## the second transition state in the aqueous cleavage of the In-N bond of InF2(H2O)-NHIn(OH)2(H2O) (a cluster model of InN) by HF2⁻, 3 further explicit waters, etchant at 1 mol/L, a path on which the metal first binds the new group; at this point: In-N breaks and H transfer
ωB97M-V/SMD//B3LYP-D4 results
In-N Wiberg bond order (bond to the leaving group): 0.11
IAO charge on the central In atom: 1.63 e
partial charge on the leaving nitrogen from intrinsic atomic orbital analysis: -1.03 e